2H-niobium disulphide (P63/mmc), lithium substitutional on niobium (Li_{Nb}), 1 of 8 replaced by GFN1-xTB (tight binding) (remark: doubtful: it relaxed to a cell whose proportions differ from the given one's by over 8%) => density of states within about 0.4 eV of the Fermi level 0.870 states/eV per atom
CoPd (10-10) (P-3m1), slab thickness = 9.1 Å by DFT-PBEsol => net moment 1.05 μB per atom
Cd3ZnSe3Te (Cm) by DFT-r2SCAN => energy of formation -0.70 eV per atom
Pd4Cu3InSn (Cm) by DFT-PBEsol => density of states within about 0.4 eV of the Fermi level 0.342 states/eV per atom, highest zone-centre vibration of the computed cell 207.5 cm⁻¹, energy of mixing from Pd4Cu3Sn2 and Pd4Cu3In2 in the C2/m structure -2.235 meV/atom
CaYSn2 (P4/mmm) by DFT-PBEsol => bulk modulus 53 GPa
CrGaB2O6 (R-3), N substituting for O, 1 in 24 by DFT-HSE06 (remark: doubtful) => computed widest gap near the Fermi level 3.065 eV, computed gap between filled and empty levels 3.065 eV, net spin moment of the cell 11 μB, largest spin moment on one atom 2.888 μB
SrCu2As2 (100) (P4/nmm), slab thickness = 8.5 Å by optPBE-vdW (remark: doubtful: it includes the strain energy of another functional's geometry) => surface energy 0.79 J/m²
Ni4InSn6 (001) (I-42m), slab thickness = 9.4 Å by DFT-HSE06 => computed band gap 0.00 eV
AuSnBi (110) (F-43m), slab thickness = 12.1 Å by DFT-PBEsol (remark: doubtful) => density of states within about 0.2 eV of the Fermi level 0.434 states/eV per atom
Ta3Mo3C4 (P4mm), (110) surface, 6.6 Å film by PET-OMat-S (machine-learned potential) => surface energy 1.56 J/m²
Rh2In2Sn (100) (P4/mbm), slab thickness = 7.1 Å by DFT-HSE06 => computed band gap 0.00 eV
Pb3CdSSe3, nanosheet by DFT-HSE06 (remark: doubtful) => electron affinity 3.19 eV